Simulation summary

PBEsol gives the (11-20) facet of NaBeSb [P63/mmc, hexagonal] (film thickness 6.2 Å) an electron affinity χ of 3.59 eV.